Simulation summary

HfTa2N4 [Cmcm] | r²SCAN | E_f: -1.4 eV/atom
Ta₃O₂ [Aem2, #39] | r²SCAN | E_f: -1.7 eV/atom
Ca2GdO3 [P-3m1] | r²SCAN | E_f: -3.1 eV/atom
Sr₄BiV₆MoO₂₂ [P1, #1] | r²SCAN | E_f: -2.7 eV/atom
wollastonite (CaSiO₃) [P-1, #2] | r²SCAN | E_f: -3.3 eV/atom; vs observed: formation enthalpy = -1583 kJ/mol (β, wollastonite, triclinic, 298 K)
Ba₂₄Ge₇O₃₆(NO₄) [I-4m2, #119] | r²SCAN | E_f: -2.6 eV/atom
CaPbCl₄ [C2/m, #12] | HSE06+D3 | E_f: -2.0 eV/atom
Ba₅Ge₂N₆ [C2/c, #15] | HSE | E_f: -0.6 eV/atom